Calculated properties

Compound & System & Theory & Remark & Result \\
\hline
CH$_3$* dissociation to CH$_2$* and H* on the Ir(211) surface at a precoverage of 8.2 CH$_3$ nm⁻² & simulation cell of 1.09 nm² in the surface plane & harmonic transition-state theory on rev-vdW-DF2 & this method missed its lab check on clean surfaces' barriers; the barrier may be too high, as the path starts above the reactants' lowest state & log10(k$_f$/s⁻¹) at 200 °C 8.3; log10(k$_f$/s⁻¹) at 300 °C 9.1; log10(k$_f$/s⁻¹) at 400 °C 9.7 \\
reaction Rh(hfac)(CO)2* → Rh(CO)2* + hfac* on Rh(111) precovered with 7.6 H per nm² & 1.57 nm² cell, hfac: hexafluoroacetylacetonate & harmonic transition-state theory on r²SCAN+rVV10//rev-vdW-DF2 & the same calculation in rev-vdW-DF2 missed its lab check on clean surfaces' barriers; the barrier may be too high, as the path starts above the reactants' lowest state; the slab's lower magnetic state isn't used; may be too fast, as any rise to the separated fragments isn't counted & log10(k$_f$/s⁻¹) at 200 °C 3.5; log10(k$_f$/s⁻¹) at 300 °C 5.3; log10(k$_f$/s⁻¹) at 400 °C 6.5; log10 of the reactive uptake coefficient at 300 °C, excluding site blocking by the layer 0.0 \\